{"formula": "orthorhombic IO₂Rb", "sg": "Cmcm", "xc": "hybrid DFT (HSE06)", "computed band gap [eV]": 1.7}